Computed values

Calculations on Bi<sub>2</sub>O<sub>3</sub>-doped TiO<sub>2</sub> glass (5.3 mol% Bi<sub>2</sub>O<sub>3</sub>) with r²SCAN+rVV10 (remark: a learned potential made the glass) yield an average Born effective charge of Bi of 4.81 e, an average Born effective charge of O of -2.69 e and an average Born effective charge of Ti of 5.31 e.